## RhCuAuZn in Pmmm
DFT (r2SCAN) results
Zn 3d orbital occupancy per atom: 10
occupied Zn 3d band center relative to the Fermi level: -7.13 eV

## BaGa3Cr9O19 in P63mc
r2SCAN+U results
compression modulus: 186 GPa

## La2Pt3CuP4 in P-4m2
DFT (r2SCAN) results
ρ: 9.80 g cm⁻³

## PmDyO2Se in P21/m
r2SCAN shifted to the HSE06 gap results
index of refraction for 589 nm light polarized perpendicular to the bc-plane: 2.24
b-axis refractive index at 589 nm: 2.29
c-axis refractive index at 589 nm: 2.39

## Hf5Fe4Ni in P4/mmm
DFT (r2SCAN) results
net magnetization: 0.0 μB per atom

## Ba3Ag4Au2 in C2/m
DFT (r2SCAN) results
ε1 at 633 nm: -6.1
imaginary part of the dielectric constant at a wavelength of 633 nm: 13

## CrNi9Sn2 in P4/mmm, 119Sn nuclear gamma resonance (NGR) spectrum
DFT (r2SCAN) results
Sn isomer shift δ (vs. CaSnO3 or SnO2): 1.38 mm/s
quadrupole splitting ΔEQ of Sn: -0.06 mm/s
Vzz at the Sn nucleus: 0.67 ×10²¹ V/m²
ηQ(Sn): 0.00

## CsK2MnCl8 in P2/m
r2SCAN+U+rVV10 results
shortest Mn–Cl bond length: 2.29 Å
nearest-neighbour Cl–Cl distance: 2.75 Å
shortest K–Cl bond length: 3.05 Å
shortest Cs–Cl bond length: 3.60 Å

## η-carbide-type Ti4Ni2O
DFT (r2SCAN) results
E_f: -1.1 eV per atom

## ScCo2As2 in P4/nmm
DFT (r2SCAN) results
volume-specific absorption cross-section σ_abs/V of a small sphere in H₂O (400–700 nm): 14 μm²/μm³
volume-specific absorption cross-section σ_abs/V of a small sphere in H₂O (700–1350 nm): 6.6 μm²/μm³

## Ti4CoPd3 in P4/mmm
DFT (r2SCAN) results
reflectance dip wavelength: 520 nm
reflectance at the dip: 44 %

## Gd6FeCl10 in P-1
r2SCAN+rVV10 results
net magnetization: 0.0 μB per atom

## LaNiPt2Al4 in R-3m
DFT (r2SCAN) results
calculated bandgap: 0.0 eV

## ScPd2Pb in Fm-3m
DFT (r2SCAN) results
N(EF) including spin-orbit coupling: 0.44 per eV per atom

## Sc6Fe2Si in Immm
DFT (r2SCAN) results
bulk resistivity times mean free path along the axis where the product is largest: 62.2 ×10⁻¹⁶ Ω m²
spin polarization P of the electric current: 28 %

## Ag2CrF6 in P42/mnm
r2SCAN+U results
shortest Cr–F bond length: 1.88 Å
shortest Ag–F bond length: 2.25 Å

## NaLi3Rh2O6 in C2/m
DFT (r2SCAN) results
mean Bader charge on sodium atoms: 0.86 e
mean Bader charge on lithium atoms: 0.91 e
mean Bader charge on rhodium atoms: 1.57 e
mean Bader charge on oxygen atoms: -1.12 e

## Ni2BiTe in P-6m2
DFT (r2SCAN) results
bulk resistivity times mean free path along the axis where the product is largest: 12.7 ×10⁻¹⁶ Ω m²

## Hf2AlSn in P21/m
DFT (r2SCAN) results
Sn 5p orbital occupancy per atom: 2.9
occupied Sn 5p band center relative to the Fermi level: -3.35 eV

## Ni2Pd2Cu in Cmmm
DFT (r2SCAN) results
nearest-neighbour Ni–Ni distance: 2.32 Å
shortest Ni–Cu bond length: 2.46 Å
shortest Ni–Pd bond length: 2.61 Å

## Ti4C2S in Cmcm
DFT (r2SCAN) results
remark: metallic, and in good metals electrons carry most of the heat
K/μ: 1.80
speed of sound (longitudinal): 8.28 km/s
transverse wave speed cT: 4.68 km/s
average elastic wave velocity vm: 5.21 km/s
Debye temperature (ΘD): 671 K
glass limit of κ_lat: 1.8 W/m·K

## La2Sc2CSb2 in I4/mmm
DFT (r2SCAN) results
saturation magnetisation μ_0M_s: 0.078 T
degree of spin polarisation at the Fermi energy: 4 %

## CaAgZn in Ima2
DFT (r2SCAN) results
ε″ (interband, 3 eV): 5.8
ε″ (interband, 5 eV): 3.3

## FeCuZn4 in C2/m
DFT (r2SCAN) results
shortest Cu–Zn bond length: 2.59 Å
shortest Fe–Zn bond length: 2.62 Å

## NbIrAl2 in P4/mmm
DFT (r2SCAN) results
shortest Ir–Al bond length: 2.57 Å
shortest Nb–Al bond length: 2.86 Å

## NH4Te2·NH3 in P1
r2SCAN+rVV10 results
E_f: -0.3 eV per atom

## tin(II) tungstate (SnWO4) in Cmmm
DFT (r2SCAN) results
formation energy relative to the convex hull: 181 meV per atom
cohesive energy: 5.61 eV per atom
ρ: 8.63 g cm⁻³
formation energy E_f calculated with spin–orbit coupling (SOC): -1.832 eV per atom
expt.: SnWO4 (phase not stated): formation enthalpy = -1163 kJ/mol, or -2.009 eV/atom (298 K)

## RhPtGaAl in P4mm
DFT (r2SCAN) results
N(EF) including spin-orbit coupling: 0.39 per eV per atom

## Bi2NiPtO8 in P2/m
r2SCAN+U results
average volume per atom: 12 Å^3/atom

## Li3CuO2 in Ibam
DFT (r2SCAN) results
E_f: -1.6 eV per atom

## Y2Cu3In in Fmmm
DFT (r2SCAN) results
volume-specific absorption cross-section σ_abs/V of a small sphere in H₂O (400–700 nm): 34 μm²/μm³
volume-specific absorption cross-section σ_abs/V of a small sphere in H₂O (700–1350 nm): 4.5 μm²/μm³

## Cs7SbH2Br2 in Imm2
r2SCAN + spin-orbit coupling results
spin-orbit-induced spin splitting in the valence band: 1 meV
spin splitting ΔCB: 0.00 meV